Simulation summary

When substitutional Fe on the C site in 4H-SiC (4H polytype, C_k site, charge +1, 1 unpaired e⁻, off-site Fe (in effect an interstitial adjacent to a vacancy), without phonon scattering by free carriers, 1×10^20 defects/cm³) is calculated with r2SCAN + T-matrix and Boltzmann transport (remark: this method missed its lab check on dopants that give free carriers; the defect's scattering is probably a little low; leaves out scattering by the defect's spin or reorientation), the mean phonon-defect scattering rate from the force-constant change alone (2 THz) is 0.48 ns⁻¹, the mean phonon-defect scattering rate from the force-constant change alone (3 THz) is 3.0 ns⁻¹, the mean phonon-defect scattering rate from the force-constant change alone (4 THz) is 14 ns⁻¹, the mean phonon-defect scattering rate from the force-constant change alone (6 THz) is 230 ns⁻¹, the mean phonon-defect scattering rate from the force-constant change alone (8 THz) is 160 ns⁻¹ and the mean phonon-defect scattering rate from the force-constant change alone (12 THz) is 150 ns⁻¹.